Simulation summary

orthorhombic HfZr2GeO8 (Amm2, no. 38), P = 4.5 GPa by DFT-LDA → computed lowest direct bandgap 2.681 eV
cubic intermetallic MgHfAgTl (F-43m, no. 216) by DFT (PBE) → unit-cell parameter a 6.952 Å, crystallographic density D_x 10.18 g/cm³, mean nearest-neighbour distance 3.010 Å
Cd3Zn3SSe5 (P3m1) by DFT (PBEsol) → elastic Debye temperature θ_D 220.3 K
cubic intermetallic CoPt (Pm-3m, no. 221), P = 4 GPa by WC → computed band-gap energy 0.00 eV; vs expt.: CoPt (P4/mmm) at ambient pressure: band gap 0 eV (metallic, no gap)
YInGa2Al2P6 (Cm) by DFT-LDA → E_form -0.49 eV/atom
trigonal HfZrSnSe6 (hafnium zirconium tin selenide) (P3m1, no. 156), (0001) biaxial strain, ε = +1% by PBE+D3(BJ) → unit-cell parameter a 3.800 Å, unit-cell edge length c 18.11 Å, crystallographic density D_x 6.323 g/cm³, mean nearest-neighbour distance 2.700 Å, shortest Hf nearest-neighbour distance 2.684 Å, d_max from Hf to its first coordination shell 2.685 Å
monoclinic TiV3O8 (titanium vanadium oxide) (P2/m, no. 10) by SCAN (remark: doubtful: it includes the strain energy of another functional's geometry) → E_form -2.83 eV/atom
orthorhombic intermetallic HfMo (Cmmm, no. 65) by r2SCAN meta-GGA → DOS near E_F (about ±0.2 eV) 0.969 states/eV per atom, average Fermi velocity 5.594 10⁵ m/s
trigonal Pb3STe2 (P-3m1, no. 164) by WC → E_form -0.47 eV/atom
monoclinic FeCrSi2 (iron chromium silicide) (P2_1, no. 4), uniaxially strained by +1.5% along [100] by SevenNet-l3i5 (machine-learned potential) → V/N 11.7 Å³ per atom
monoclinic HfGe3O8 (P2, no. 3) by optB88-vdW → computed band-gap energy 2.54 eV
trigonal ordered AlIn0.5Ga0.5O3 (P-3m1, no. 164), uniaxially strained by +0.75% along [0001] by DFT-LDA → unit-cell parameter a 3.133 Å, unit-cell edge length c 11.82 Å, crystallographic density D_x 5.529 g/cm³, mean nearest-neighbour distance 1.904 Å, shortest Ga nearest-neighbour distance 2.047 Å, d_max from Ga to its first coordination shell 2.047 Å
Nb3VO8 (C222) by DFT-LDA → DOS near E_F (about ±0.4 eV) 0.332 states/eV per atom, highest spin moment of any atom 0.045 μB
trigonal intermetallic Al3Pd2 (P-3m1, no. 164), lattice fixed to that of Al3Ni2 by BLYP → DOS near E_F (about ±0.2 eV) 0.203 states/eV per atom
Ga3PAs2 (Imm2) by GFN1-xTB (tight binding) → V/N 23.4 Å³ per atom
tetragonal Cs2HgF4 (cesium mercury fluoride) (I4/mmm, no. 139), (001) biaxial strain, ε = +3% by DFT-LDA (remark: without LO-TO splitting) → maximum zone-center phonon frequency (no LO-TO splitting) 384 cm^-1